## orthorhombic Ag<sub>2</sub>Sb<sub>2</sub>Y<sub>5</sub> (Cmce, #64), neutral antimony vacancy defect, Sb-rich
r2SCAN+rVV10 results
E<sub>f</sub>: 3.8 eV

## rhombohedral Be<sub>4</sub>La<sub>2</sub>Zr (R-3m, #166)
r2SCAN+rVV10 results
incompressibility: 57 GPa

## rhombohedral Al<sub>3</sub>CuO<sub>6</sub> (R-3, #148)
r²SCAN results
modulus of rigidity (G): 145 GPa
elastic modulus (E): 362 GPa

## orthorhombic Ag<sub>2</sub>S<sub>2</sub>SnTe<sub>2</sub>Zn (Fmm2, #42)
r2SCAN+rVV10 results
density: 5.57 g/cc
decomposition energy (negative if stable): 114 meV atom⁻¹
E<sub>coh</sub>: 3.13 eV atom⁻¹

## tetragonal N<sub>15</sub>Y<sub>13</sub> (P4/mmm, #123)
r²SCAN results
Wulff-averaged surface energy: 0.34 J m-2
Wulff area fraction of the main facet family: 78 %
degree of flatness of the equilibrium particle shape: 7.01
elongation of the equilibrium morphology: 1
degree of sphericity of the equilibrium crystal habit: 0.51
formation energy of a 5 nm nanoparticle: -1.698 eV atom⁻¹

## tetragonal Se<sub>4</sub>SiSn(110) slab (I-4, #82)
r2SCAN+rVV10 results
ionization energy: 5.8 eV

## tetragonal NO<sub>5</sub>TaTi<sub>2</sub>(103) slab (I4<sub>1</sub>md, #109)
r²SCAN results
γ<sub>surf</sub>: 0.8 J m-2

## cubic Fe<sub>2</sub>HgO<sub>4</sub> (Fd-3m, #227)
r2SCAN+rVV10 results
formation energy: -1.3 eV atom⁻¹

## perovskite DyGaO<sub>3</sub>(121) slab
r²SCAN results
remark: 4f levels left out
ionization energy: 6.6 eV

## tetragonal Al<sub>4</sub>Cu<sub>9</sub>Sr(001) slab (I4/mcm, #140)
r²SCAN results
γ<sub>surf</sub>: 1.4 J m-2

## orthorhombic Ni<sub>2</sub>Pd<sub>3</sub>Se<sub>5</sub>Te<sub>5</sub> (Pca2<sub>1</sub>, #29)
r2SCAN+rVV10 results
maximum local magnetic moment: 0.81 Bohr magnetons
saturation magnetization: 0.00 T
magnitude of the spin polarization at the Fermi level: 0.00 %
min(E<sub>non</sub>-FM) − E<sub>FM</sub>: -37 meV per magnetic atom

## monoclinic B<sub>8</sub>C<sub>8</sub>Nb<sub>5</sub>Ta<sub>6</sub>V<sub>3</sub> (Cm, #8)
r²SCAN results
calculated bandgap energy: 0.0 eV

## rhombohedral BaHf<sub>2</sub>N<sub>5</sub>Sc<sub>2</sub> (R-3m, #166)
r²SCAN results
magnetic moment: 0.0 μB/atom

## full-Heusler Co<sub>2</sub>SiTi
r²SCAN results
modulus of rigidity (G): 117 GPa
elastic modulus (E): 298 GPa

## cubic Cu<sub>3</sub>O<sub>12</sub>Ta<sub>2</sub>Ti<sub>2</sub>(100) slab (Pn-3, #201)
r2SCAN+U results
remark: may be polar
γ<sub>surf</sub>: 1.3 J m-2

## tetragonal Co<sub>4</sub>CuGa<sub>3</sub>Ni<sub>4</sub>O<sub>16</sub> (P-4m2, #115)
r²SCAN results
maximum local magnetic moment: 1.47 Bohr magnetons
magnitude of the spin polarization at the Fermi level: 0.00 %

## orthorhombic K<sub>2</sub>O<sub>5</sub>V<sub>2</sub> (Pbam, #55)
r²SCAN results
density: 3.14 g/cc
decomposition energy (negative if stable): 120 meV atom⁻¹
E<sub>coh</sub>: 5.21 eV atom⁻¹
DOS at E<sub>F</sub>: 0.30 per eV per atom

## Sr7CuPd8F48 (P-1)
HSE06 results
remark: the magnetic order is undecided
maximum local magnetic moment: 0.85 Bohr magnetons
saturation magnetization: 0.01 T

## triclinic Ba<sub>7</sub>BiCu<sub>4</sub>Ir<sub>4</sub>O<sub>24</sub> (P1, #1)
r2SCAN+U results
modulus of rigidity (G): 52 GPa
elastic modulus (E): 136 GPa

## orthorhombic AlAsCsGaTe<sub>2</sub> (P222<sub>1</sub>, #17)
HSE06+D3 results
formation energy: -0.7 eV atom⁻¹

## orthorhombic AlCoO<sub>3</sub> (Pna2<sub>1</sub>, #33)
DD-r2SCANH results
calculated bandgap energy: 3.8 eV

## tetragonal AlBCu<sub>2</sub>Te<sub>4</sub>(102) slab (I-4, #82)
r²SCAN results
γ<sub>surf</sub>: 0.4 J m-2

## orthorhombic MoRbSe<sub>4</sub>Ta (Pmm2, #25)
HSE06 results
calculated bandgap energy: 1.5 eV

## cubic F<sub>8</sub>PaTl<sub>3</sub> (Pm-3m, #221)
r2SCAN, harmonic results
lowest zone-center optical phonon frequency from r2SCAN (imaginary modes shown as negative): 43 cm^-1
highest zone-centre mode frequency from r²SCAN, neglecting LO–TO splitting: 514 cm^-1
lowest cell-doubling phonon frequency (r2SCAN, negative if imaginary): -30 cm^-1
r2SCAN most negative phonon frequency (0 if no imaginary modes): -30 cm^-1
maximum phonon wavenumber at the r2SCAN level: 514 cm^-1

## rhombohedral C<sub>6</sub>Ta<sub>2</sub>Y<sub>2</sub>Zr<sub>3</sub> (R-3m, #166)
r²SCAN results
density: 7.94 g/cc
decomposition energy (negative if stable): 49 meV atom⁻¹
E<sub>coh</sub>: 7.45 eV atom⁻¹
DOS at E<sub>F</sub>: 0.31 per eV per atom

## rhombohedral AcMg<sub>4</sub>N<sub>12</sub>NaZn<sub>12</sub> (R3, #146)
r2SCANh results
magnetic moment: 0.0 μB/atom

## cubic Ag<sub>2</sub>O<sub>4</sub>W (Fd-3m, #227)
PBEsol results
incompressibility: 86 GPa

## rhombohedral Ag<sub>2</sub>Hf<sub>2</sub>N (R-3m, #166)
r²SCAN results
magnetic moment: 0.0 μB/atom

## monoclinic Fe<sub>8</sub>Ge<sub>12</sub>O<sub>48</sub>Sm<sub>9</sub> (C2, #5)
r²SCAN results
remark: 4f moments left out; the magnetic order is undecided
maximum local magnetic moment: 3.79 Bohr magnetons
saturation magnetization: 0.00 T
magnitude of the spin polarization at the Fermi level: 0.00 %
min(E<sub>non</sub>-FM) − E<sub>FM</sub>: -3 meV per magnetic atom

## tetragonal BiPbPd<sub>5</sub>(001) slab (I4/mmm, #139)
RPBE results
RPBE ΔE<sub>ads</sub>(*O): 1.85 eV
RPBE E<sub>ad</sub>(OH): 0.69 eV
RPBE adsorption energy of O relative to that of OH: 1.16 eV

## trigonal LaO<sub>6</sub>SbTi (P312, #149)
r²SCAN results
density: 5.48 g/cc
decomposition energy (negative if stable): 8 meV atom⁻¹
E<sub>coh</sub>: 5.98 eV atom⁻¹

## orthorhombic AgBiK<sub>4</sub>Se (Imma, #74)
G0W0 with spin-orbit coupling results
calculated bandgap energy: 1.7 eV